Calculated properties

We ran HSEsol on an atomically thin sheet of Hf3TeSe2S3 (remark: doubtful: it includes the strain energy of another functional's geometry) and found that its mixing enthalpy ΔH_mix with respect to HfSeS and HfTeS in the same 2D structure is 0.565 meV atom⁻¹.